Calculated properties

## ZnW8N9 [R3m, #160], long dopant–dopant distance
N12 results
remark: doubtful: it includes the strain energy of another functional's geometry
defect pairing energy (negative when pairing is favourable): 0.018 eV

## HfIr2Zn [Fm-3m], (110) surface, 6.6 Å film
r2SCAN meta-GGA results
workfunction: 4.58 eV

## KCrO2 [P63/mmc]
r2SCAN meta-GGA results
remark: not the ground state
net magnetic moment μ: 0.75 μB per atom

## Cs2AuH5 [I4mm], Rb substituting for Cs, 1 in 8
r2SCANh results
calculated HOMO-LUMO gap: 2.206 eV

## RuIr3 [P63/mmc], (10-10) surface, 9.4 Å film
DFT (PBEsol) results
specific surface energy: 2.97 J/m2

## bridgmanite (magnesium metasilicate) [Pnma, #62], sodium replacing magnesium, 1 of 8 replaced
DFT-LDA results
remark: doubtful: the moment doesn't fit the electron count, so bands are partly filled on this k-mesh
total spin magnetic moment of the cell: 0.666 μB
maximum local spin moment: 0.054 μB

## ZrCoPt2 [I4/mmm], (100) surface, 7.8 Å film
HSE06 hybrid DFT results
net magnetic moment μ: 0.34 μB per atom

## Mg2SeI2 [P-3m1, #164]
rVV10 results
arithmetic mean of the Voigt and Reuss shear moduli: 14.67 GPa
Hill-averaged Young's modulus: 37.34 GPa
elastic stiffness constant C11: 67.92 GPa
elastic stiffness constant C12: 20.22 GPa
elastic stiffness constant C13: 10.89 GPa
elastic stiffness constant C33: 38.57 GPa